Calculated properties

CaY₂Se₄ (Imma), (1 1 0) surface, 14.5 Å slab / r²SCAN+rVV10 / ionisation energy: 5.44 eV